r2SCAN gives Si: silicon with 1 C, 1 O and 2 Si added, structure e57003 an energy relative to the starting structure of -1.29 eV.

PBEsol gives GaN: GaN with 2 Mg added, and 2 Ga and 1 N removed, in charge state −1, structure d4ff64 an energy relative to the starting structure of -0.90 eV.

PBEsol gives SiO2: α-quartz with 2 N, 1 P and 1 H added, and 1 O and 1 Si removed, in charge state +1, structure 7c294f an energy relative to the starting structure of -2.85 eV.

PBEsol gives SiC: 4H-SiC with 3 Cl and 1 Si added, in charge state +2, structure 55e6db an energy relative to the starting structure of -3.19 eV.

PBEsol predicts that Al2O3: α-Al2O3 with 1 C and 1 H added, and 1 Al and 2 O removed, in charge state +2, structure 6ef43f has an energy relative to the starting structure of -1.37 eV.

PBEsol gives HfO2: monoclinic HfO2 with 1 F, 3 O and 1 Si added, and 1 Hf removed, in charge state −1, structure 1189ac an energy relative to the starting structure of -2.13 eV.

PBEsol predicts that MgO: MgO with 2 B and 1 H added, and 2 Mg removed, in charge state +1, structure 2fb7a2 has an energy relative to the starting structure of -2.35 eV.